| formula | symmetry | system | theory | remark | result |
|---|---|---|---|---|---|
| rhombohedral SiCl3 | R-3, #148 | shear strain of +0.75% between the [1-100] and [11-20] directions | HSE06+D3 | doubtful | electron effective mass 1.61 electron masses |
| monoclinic C4H7BrINTe2 | Cc, #9 | - | r²SCAN+D4 | - | hole mass (harmonic mean over directions) 2.149 m_e |